DFT results

DFT-HSE06 gives a S substitutional on P (site 5 of 6) in ordered GaP0.75As0.25 (space group Pm) (1 out of 12) a theoretical largest spacing between adjacent energy levels near the Fermi level of 1.366 eV and a theoretical E_gap (HOMO-LUMO) of 0.000 eV. When GaP0.75As0.25 (alloy, F-43m) is measured, the band gap is 2.12 eV (300 K, indirect, single-crystal epitaxial film, optical measurement).

AM05 gives a Hg substitutional on Al in AgCd2AlS4 (space group I-42m) (1 out of 4) a theoretical largest spacing between adjacent energy levels near the Fermi level of 1.126 eV and a theoretical E_gap (HOMO-LUMO) of 0.000 eV.

DD-r2SCANH predicts that S substituting for P in RbK2P (space group Fm-3m) (1 in 8) has a theoretical largest spacing between adjacent energy levels near the Fermi level of 1.316 eV and a highest spin moment of any atom of 0.011 μ_B.

DFT-r2SCAN gives a Ga substitutional on B in CuBC4N4 (copper(I) tetracyanoborate) (space group P-43m) (1 out of 4) a theoretical largest spacing between adjacent energy levels near the Fermi level of 3.338 eV and a theoretical E_gap (HOMO-LUMO) of 3.338 eV.

DFT (LDA) predicts that Cd2ZnS3 (space group Cm) has a theoretical largest spacing between adjacent energy levels near the Fermi level of 1.015 eV and a theoretical E_gap (HOMO-LUMO) of 1.015 eV.

TASK predicts that a Ta substitutional on vanadium in MgVO3 (space group Cmcm) (1 out of 6) has a theoretical largest spacing between adjacent energy levels near the Fermi level of 2.554 eV and a theoretical E_gap (HOMO-LUMO) of 0.034 eV.

DFT-HSE06 predicts that a Se substitutional on C (site 1 of 7) in 21R-silicon carbide (with 3.57% selenium) has a theoretical largest spacing between adjacent energy levels near the Fermi level of 0.632 eV and a theoretical E_gap (HOMO-LUMO) of 0.632 eV. Measurements on undoped SiC (21R, R3m) find a band gap of 2.86 eV (exciton energy gap, at 4.2 or 6 K).

DD-RSH-CAM gives BeCu2SiSe4 (space group I-42m) a theoretical largest spacing between adjacent energy levels near the Fermi level of 2.065 eV and a theoretical E_gap (HOMO-LUMO) of 2.065 eV.